Computed values

| compound | theory | ρ_calc [g/cm³] | ΔE vs. competing phases [meV atom⁻¹] | E_coh per atom [eV atom⁻¹] |
|---|---|---|---|---|
| calcite-type InBO₃ | r2SCAN meta-GGA | 5.49 | -90 | 5.71 |